DFT results

| crystal | space group | method | result |
|---|---|---|---|
| BiKO$_{2}$ | Cm | r2SCAN | maximum longitudinal thickness-mode coupling k_t² 45.6 %; maximum longitudinal piezoelectric constant e$_{33}$ 4.49 C m⁻² |
| BaMg2Se2S | Cmc21 | r2SCAN | maximum longitudinal thickness-mode coupling k_t² 14.1 %; maximum longitudinal piezoelectric strain coefficient 43.8 pC/N; max. longitudinal piezoelectric e coefficient 0.92 C m⁻²; maximum longitudinal piezoelectric voltage coefficient 284.0 mV m/N; hydrostatic piezoelectric charge coefficient 4.7 pC/N; largest shear piezoelectric strain coefficient in any orientation 55.6 pC/N |
| β-silver iodide | P6$_{3}$mc | r2SCAN | maximum longitudinal thickness-mode coupling k_t² 2.4 %; largest longitudinal piezoelectric strain constant d$_{33}$* 16.5 pC/N; maximum longitudinal piezoelectric constant e$_{33}$ 0.24 C m⁻²; maximum longitudinal piezoelectric voltage coefficient 256.0 mV m/N; hydrostatic piezoelectric charge coefficient 0.9 pC/N; largest shear piezoelectric strain coefficient in any orientation 27.9 pC/N |
| Ca$_{3}$SrSb$_{2}$O | Imm2 | r2SCAN | maximum longitudinal thickness-mode coupling k_t² 14.5 %; largest longitudinal piezoelectric strain constant d$_{33}$* 25.6 pC/N; maximum longitudinal piezoelectric constant e$_{33}$ 1.28 C m⁻²; maximum longitudinal piezoelectric voltage coefficient 135.6 mV m/N; hydrostatic piezoelectric charge coefficient 14.1 pC/N; largest shear piezoelectric strain coefficient in any orientation 27.1 pC/N |